Sn2Si5C6Ge (P1)
functional: HSE06
density of states within about 0.4 eV of the Fermi level: 0.083 states/eV per atom